{"compound": "Cd2GeAs4", "space_group": "Pnma", "system": "Mn substituting for Ge, 1 in 4", "method": "r2SCAN+rVV10", "remark": "doubtful: the moment doesn't fit the electron count, so bands are partly filled on this k-mesh", "net spin moment of the cell [μB]": 3.556, "largest spin moment on one atom [μB]": 3.797}
{"compound": "MoCaSiO5", "space_group": "C2/c", "system": "neutral O vacancy (site 2 of 3), 32-atom cell", "method": "GGA-PBEsol", "remark": "doubtful: the moment doesn't fit the electron count, so bands are partly filled on this k-mesh", "net spin moment of the cell [μB]": 7.333, "largest spin moment on one atom [μB]": 1.076}